Formula	System	Functional	Integrated spin density summed over all Ga sites [electrons]	Integrated spin density summed over all N sites [electrons]	Integrated spin density summed over all S sites [electrons]
wurtzite GaN	gallium monovacancy adjacent to a sulfur atom occupying a nitrogen lattice site (VGa–SN), -1 charge state, S = 1/2, symmetry close to C1	DD-PBE0 on HSE06 geometries	0.00	0.98	0.03